When an antipolar o-Hf0.5Zr0.5O2 (201) film (Pbca, freestanding, 3 cation layers thick) (indices based on a 10.0 × 5.2 × 5.1 Å unit cell, layered Hf/Zr ordering, bare surfaces) is calculated with one-shot HSE06 on r2SCAN+rVV10 orbitals and geometries (remark: not checked against measurements; the film left that phase as it relaxed, and what it became depends on the search), the surface excess energy per unit area relative to the parent crystal, averaged over both sides is 1.328 J/m^2 and the relative energy ΔE referenced to monoclinic P21/c bulk is 1086.1 meV per cation. We ran PBEsol on r2SCAN+rVV10 geometries on an unsupported 3-cation-layer (101) slab cleaved from ferroelectric o-HfO2 (Pca21) (bulk P ∥ c, clean slab, +/− faces set by P as cut) (remark: not checked against measurements; the film left that phase as it relaxed, and what it became depends on the search) and found that its surface excess energy per unit area relative to the parent crystal, averaged over both sides is 1.631 J/m^2, its relative energy ΔE referenced to monoclinic P21/c bulk is 1295.4 meV per cation and its ΔE_vac (P+ surface minus P− surface) is 0.00 eV. When a free-standing (001) film of 8 cation layers cut from non-polar orthorhombic (Pbcn) ZrO2 (indexed on a 5.0 × 5.6 × 5.2 Å cell, bare) is calculated with LDA on r2SCAN+rVV10 geometries (remark: not checked against measurements; the Pbcn crystal isn't quite a minimum; the film left that phase as it relaxed, and what it became depends on the search), the surface excess energy per unit area relative to the parent crystal, averaged over both sides is 1.397 J/m^2, the relative energy ΔE referenced to monoclinic P21/c bulk is 505.9 meV per cation and the magnitude of the vacuum-level offset between the two faces is 0.00 eV.